Calculated properties

With r²SCAN, we obtain for Ti3MoRu2 [P4/mmm, tetragonal] a DOS within ~0.4 eV of EF of 0.652 states/eV per atom.